DFT results

With r2SCAN+U shifted to the HSE06 gap, we obtain for rhombohedral K3Tl3NiF8 (space group R-3m, no. 166) an ordinary refractive index at 589 nm of 1.73 and a refractive index nc at 589 nm of 1.68. Calculations on monoclinic BaInF5 (space group P21/c, no. 14) with r2SCAN shifted to the HSE06 gap yield an index of refraction at 589 nm for light polarized perpendicular to the ab-plane of 1.50, an index of refraction for b-polarized light (589 nm) of 1.50 and a RI at 589 nm (along a) of 1.52.